Computed values

Calculations on C_O-C_O in monoclinic hafnium oxide (charge -1, at a 4-fold site of O and a 3-fold site of O, C1 symmetry, atom: one of the defect's two C, with 1 C and 4 Hf as neighbours) with DFT-r2SCAN yield an on-site force constant (stiffest axis, with all other atoms held) of 28.5 eV/Å², an on-site force constant (middle axis, with all other atoms held) of 25.5 eV/Å² and an on-site force constant (softest axis, with all other atoms held) of 11.9 eV/Å².
With r²SCAN+rVV10, we obtain for the reaction [C5H6O2]H* + HfCpCl3 → [C5H6O2]Hf(C5H5)Cl2* + HCl (HfCpCl3 = trichloro(cyclopentadienyl)hafnium) at a full inhibitor layer of acetylacetone (enol) (bound by Hacac → C5H7O2* + ½ H2; 2.5 per nm²) on bare Ru(0001) (1.57 nm² cell) (remark: not checked against measurements; from a constrained structure, not a true saddle; the products lie above the transition state) a transition-state energy (relative to the separated reactants) of -0.19 eV.
Calculations on the reaction SiCl2(g) + H* → SiHCl2* (insertion in a surface bond) at a surface Si atom on hydrogen-covered silicon (001)-2×1 surface with a single subsurface germanium atom immediately under the reacting site (2.36 nm² slab cell) with r²SCAN+rVV10 (remark: not checked against measurements) yield an adsorption energy before reaction (negative if bound) of -0.63 eV and a reaction energy (from the separated reactants to the product) of -2.01 eV.
Calculations on substitutional O on the B site next to V_N in suspended monolayer h-BN with DFT-HSE06 (remark: an unsure charge correction; such values missed their lab check) yield a transition level above valence band (-1/-2) of 6.63 eV and a transition level relative to the vacuum level (-1/-2) of 0.06 eV.
With r²SCAN on PBEsol geometries, we obtain for randomly placed Si atoms on Co sites in CoSi (P213) (6.2 per 100 lattice sites, or 12% of the Co sites) (remark: not fully relaxed) a density of states at the Fermi level of 0.42 states/(eV atom).
With r²SCAN+rVV10, we obtain for the perovskite compound YAlO3 (Pnma, fully optimized at zero pressure) (remark: not checked against measurements) a mean bond length of Y of 2.368 Å, a shortest bond of Y of 2.250 Å, an effective coordination number of Y of 7.5, a largest displacement of Y from its ideal site of 0.28 Å, a mean bond length of Al of 1.902 Å and a shortest bond of Al of 1.893 Å.
With LAK on r²SCAN geometries, we obtain for an O atom (neighbours Ga at 1.93 Å (which has 5 O), In at 2.09 Å (5 O), In at 2.11 Å (6 O), In at 2.16 Å (6 O); 3.86 Å from the defect) at interstitial H (charge -1; as H on metal; nearest metals In at 1.9 Å, Zn at 1.9 Å, In at 2.3 Å, Ga at 3.1 Å and In at 3.3 Å) in a-InGaZnO4 at a low density of 4.75 g/cm³ (remark: such values missed their lab check; a learned potential made the glass; usually not the lowest form at this charge; includes a lasting rearrangement of the glass) a quadrupole coupling C_Q of ¹⁷O of -1.68 MHz and a field-gradient asymmetry η of 0.63.
With ωB97M-V//ωB97X-D3(BJ), we obtain for the gas-phase dissociative ionization e⁻ + InMe(NiPr2) → In(NiPr2)⁺ + CH3 + 2 e⁻ (remark: not checked against measurements) a thermochemical threshold energy at 0 K of 7.43 eV.
Calculations on Cr on Si's site in beta-Si3N4 (P63/m) (charge -2, spin 2, about Cs symmetry, nucleus: Si with 4 N at 1.64 to 1.76 Å, 3.08 Å from the atom with the most spin, mean of 2 alike) with PBEsol on HSE06 geometries (remark: the isotropic part lacks core polarization) yield an isotropic ²⁹Si hyperfine coupling a of -9.71 MHz and an axial ²⁹Si hyperfine coupling b (A∥ = a + 2b) of -0.45 MHz.
Calculations on a (111)-oriented SrTiO3/CaZrO3 perovskite superlattice (2 and 2 cation planes in turn, stress-free, space group R3, pseudocubic axes a ≤ b ≤ c) with r²SCAN+rVV10 (remark: not checked against measurements; omits the quantum motion that keeps real SrTiO3 non-polar) yield a mean polar displacement of Ti along a of 0.097 Å, a mean polar displacement of Ti along b of 0.097 Å and a mean polar displacement of Ti along c of 0.097 Å.
With r²SCAN+rVV10, we obtain for one CO molecule in low-density non-crystalline SiO2 (remark: not checked against measurements; the glass is a bond-switching model) a solution energy at the lowest site (from the free gas, negative if bound, median over 5 cells) of -0.29 eV and a solution energy at the lowest site with zero-point energy (from the free gas, negative if bound, median over 5 cells) of -0.27 eV.
With r²SCAN+rVV10, we obtain for the reaction SiCl2(g) + CH3* → CH2(SiHCl2)* (insertion in a surface bond) at a surface Si atom at a step's edge on bilayer-stepped 4H-SiC(000-1), otherwise H-saturated (Si-H at a neighbouring site, 2.62 nm² periodic surface cell) (remark: not checked against measurements) an adsorption energy before reaction (negative if bound) of -0.71 eV and a reaction energy (from the separated reactants to the product) of -1.97 eV.
Calculations on the reaction Si-CH3 + H2S → Si-SH + CH4 of one molecule with one Si-CH3 bond in OSG network (SiCOH) of composition Si27C18O45H54 with 1.5 silicon atoms per CH3 group (attack at the Si of one SiO3C1 unit, 1.84 Å bond picked for low saddle-point energy, leaving C attached to 3 H and 1 Si at 109°, 112° and 112° to this bond) with r²SCAN on r²SCAN+rVV10 geometries (remark: not checked against measurements; the glass is a bond-switching model) yield an energy of the molecule beside the bond before it reacts (relative to the free gas and the empty glass) of 0.01 eV.
Calculations on a surface Al atom (bonded to 2 F and O, and to 2 F of the adsorbate; 0.9 Å below the adsorbate-free surface's top heavy atom) beside reacted NF3 (split into NO (with O from the slab, with no bond to the surface) and 3 × F (on Al)) on Al2O3 (amorphous, 7.2 surface F per nm²) (adsorbate coverage of 0.90 per nm²) with PBEsol ΔSCF on r²SCAN+rVV10 geometries (remark: its lab check passed, but had no case like this; one small patch, and a learned potential made the glass; the surface is metastable, as it has a lower form; its calibration, in a metal, may not carry over; other products may be lower) yield a core-level Al 2p3/2 binding energy (from the vacuum level of the adsorbate-free surface, calibrated to one measured line) of 81.71 eV.
With ωB97X-D3(BJ), we obtain for gaseous InOI⁺ (doublet, rearranged, cation of: iodooxoindium) a harmonic wavenumber (mode 1 of 3 in ascending order) of 28 cm-1, a harmonic wavenumber (mode 2 of 3 in ascending order) of 124 cm-1 and a harmonic wavenumber (mode 3 of 3 in ascending order) of 821 cm-1.
With DFT-HSE06, we obtain for the Cu_Si defect in diamond cubic silicon (Fd-3m, cubic) (charge +1, spin 1, about C3v symmetry, nucleus: Si with 3 Si at 2.35 to 2.36 Å and 1 Cu at 2.42 Å, 2.42 Å from the atom with the most spin) (remark: the ground state is unsure) a net spin on the atom (in its Voronoi cell) of 0.050 electrons, a net s spin on the atom (in its PAW sphere) of 0.002 electrons, a net p spin on the atom (in its PAW sphere) of 0.013 electrons and a net d spin on the atom (in its PAW sphere) of 0.004 electrons.
Calculations on Mg on In's site near the interface of amorphous Al2O3 on bixbyite In2O3(001) (3.8 Å into the bixbyite In2O3 from interface 1) with TASK (remark: one site in one model; a metastable level in HSE06; the same calculation in HSE06 missed its lab check) yield a transition level above valence band of bixbyite In2O3 (+1/0) of 0.14 eV and a transition level above valence band of bixbyite In2O3 (0/-1) of 0.04 eV.
Calculations on B2 ruthenium monosilicide with TASK (remark: not checked against measurements) yield a Fermi surface area summed over both spins of 15.4 Å⁻², a mean Fermi velocity of 12.2 ×10⁵ m/s and a density of states at the Fermi level of 0.103 states/(eV atom).
With r²SCAN+rVV10, we obtain for In-doped layered hexagonal GaN (50% of cation sites, layers held flat) (stress-free, Ga24In24N48 SQS supercell, one configuration) (remark: not checked against measurements) an energy relative to the wurtzite phase of 372.0 meV per formula unit.
Calculations on the reaction Rh(cod)* + O* → Rh* + cyclo[CH(O)CH2CH2CHCHCH2CH2CH]* on Rh(111) (cod: 1,5-cyclooctadiene) with harmonic transition-state theory on rev-vdW-DF2 (remark: this method missed its lab check on barriers; a much lower path may exist; only an estimate, as no saddle converged) yield a log10 of the forward rate constant in s⁻¹ (200 °C, per site at unit coverages) of -14.4, a log10 of the forward rate constant in s⁻¹ (300 °C, per site at unit coverages) of -9.9, a log10 of the forward rate constant in s⁻¹ (400 °C, per site at unit coverages) of -6.7 and a log10 of the backward rate constant in s⁻¹ (300 °C, per site at unit coverages) of 4.4.
With harmonic transition-state theory on optB88-vdW//rev-vdW-DF2, we obtain for the reaction CHC* → CH* + C* on Co(0001) (remark: the same calculation in rev-vdW-DF2 missed its lab check on barriers) a log10 of the forward rate constant in s⁻¹ (200 °C) of -1.1, a log10 of the forward rate constant in s⁻¹ (300 °C) of 1.3, a log10 of the forward rate constant in s⁻¹ (400 °C) of 3.1 and a log10 of the backward rate constant in s⁻¹ (300 °C, per site at unit coverages) of 5.3.
Calculations on a Si dangling bond (backed by two Si and one Ge, a model of the Pb1 centre) near the interface of SiO2 on Si0.5Ge0.5(001) strained to Si (1.0 Å into the Si0.5Ge0.5 from interface 1) with DFT-HSE06 (remark: one site in one model) yield a net spin moment (charge state -1) of 0.00 μB, a length of the Si atom's shortest bond, to Si (charge state -1) of 2.331 Å and an intrinsic atomic orbital (IAO) charge of the Si atom (charge state -1) of -0.36 e.
Calculations on an inhibitor layer of pentanenitrile (bound by BuCN → C5H8N* + ½ H2) on clean (110) surface of molybdenum (lateral cell area: 1.54 nm²) with r²SCAN+rVV10 (remark: this method missed its lab check on layers' densities and losses) yield a saturation coverage (until sites run out or further molecules gain over 2.0 eV less than the first) of 2.6 molecules per nm².
Calculations on the acid ionization C2H4N3⁺(aq) ⇌ H⁺(aq) + C2H3N3(aq) (ligand, in any protonation state: 1,2,4-triazole) with DLPNO-CCSD(T)/CBS//B3LYP-D4 plus ωB97M-V/SMD solvation with no outer waters and a literature proton hydration energy (remark: the same calculation in ωB97M-V/SMD missed its lab check; the method's mean absolute error on like measurements is 3.2 log units) yield a pKa at 25 °C of -0.1.